Formula, Space group, System, Theory, Remark, Result
CoIrAg, I4mm, -, BEEF-vdW, -, average DOS within approximately ±0.2 eV of the Fermi level 1.122 states/eV per atom; average vF 3.005 10⁵ m/s; spin polarization near EF -21.44 %; maximum site-projected spin moment 1.735 Bohr magnetons
HfTaIn₄, P4/mmm, "(001) plane strained biaxially by +2%, remaining dimensions unchanged", r2SCAN-L, -, average DOS within approximately ±0.2 eV of the Fermi level 0.543 states/eV per atom; strain energy 10.92 meV per atom; average in-plane stress (σxx + σyy)/2 (tensile > 0) 3.530 GPa
Ta2Mo2CN3, Pmm2, -, AM05, -, average DOS within approximately ±0.2 eV of the Fermi level 0.340 states/eV per atom
ZrTiTe4, C2/m, +2.4% uniaxial strain along [100], LDA (VWN), -, average DOS within approximately ±0.2 eV of the Fermi level 0.426 states/eV per atom
NbRuNiAl, I-4m2, -, LDA, -, average DOS within approximately ±0.2 eV of the Fermi level 0.643 states/eV per atom; average vF 2.347 10⁵ m/s
NiAgAl₂, R3m, -, vdW-DF2, -, average DOS within approximately ±0.2 eV of the Fermi level 0.494 states/eV per atom; average vF 5.450 10⁵ m/s
CaCuGeSi2, I4mm, -, r²SCAN, -, average DOS within approximately ±0.2 eV of the Fermi level 0.184 states/eV per atom; direction-averaged Drude plasma frequency 5.583 eV; in-plane Drude plasma frequency 6.617 eV; free-carrier plasma energy in the c direction 2.440 eV; mean ρ0 × λ over crystal directions 18.54 10⁻¹⁶ Ω m²; product of resistivity and electron mean free path in the ab plane 13.73 10⁻¹⁶ Ω m²
TiCo2Ga, Fm-3m, -, r2SCAN+SOC, -, average DOS within approximately ±0.2 eV of the Fermi level 0.336 states/eV per atom; maximum site-projected spin moment 0.803 Bohr magnetons; largest single-atom μ_orb (magnitude) 0.017 Bohr magnetons
MnIr₂, Cmmm, "uniaxial [010] strain of +3.6%, laterally clamped", GGA-PBEsol, -, average DOS within approximately ±0.2 eV of the Fermi level 0.956 states/eV per atom; spin polarization near EF 38.24 %; maximum site-projected spin moment 2.640 Bohr magnetons
CaScAu2Ga2, P-3m1, at 8 GPa, GGA-PBEsol, -, average DOS within approximately ±0.2 eV of the Fermi level 0.374 states/eV per atom
HfTe, P-6m2, at 4 GPa, rev-vdW-DF2, -, average DOS within approximately ±0.2 eV of the Fermi level 0.120 states/eV per atom
Cu₂Al₃, I4/mmm, -, GGA-PBEsol, -, average DOS within approximately ±0.2 eV of the Fermi level 0.343 states/eV per atom; direction-averaged Drude plasma frequency 8.668 eV; in-plane Drude plasma frequency 8.802 eV; free-carrier plasma energy in the c direction 8.394 eV; mean ρ0 × λ over crystal directions 7.322 10⁻¹⁶ Ω m²; product of resistivity and electron mean free path in the ab plane 7.144 10⁻¹⁶ Ω m²
Ag2AsS3, Imm2, -1.5% biaxial strain in the (100) plane, TM, doubtful: it relaxed to a cell whose proportions differ from the given one's by over 8%, average DOS within approximately ±0.2 eV of the Fermi level 0.535 states/eV per atom; strain energy 2.305 meV per atom; average in-plane stress (σxx + σyy)/2 (tensile > 0) -1.124 GPa
AgZrSe2, P-3m1, -, r²SCAN, -, average DOS within approximately ±0.2 eV of the Fermi level 0.451 states/eV per atom; average vF 4.767 10⁵ m/s; direction-averaged Drude plasma frequency 3.758 eV; in-plane Drude plasma frequency 4.464 eV; free-carrier plasma energy in the c direction 1.582 eV; mean ρ0 × λ over crystal directions 18.48 10⁻¹⁶ Ω m²
Zr₄LiCu, Cmmm, -, SCAN+rVV10, -, average DOS within approximately ±0.2 eV of the Fermi level 0.582 states/eV per atom
Pd₆InSn, Fm-3m, -, r²SCAN, -, average DOS within approximately ±0.2 eV of the Fermi level 0.587 states/eV per atom